orthorhombic IrLa(010) surface in Cmcm, no. 63; PBE; workfunction: 2.73 eV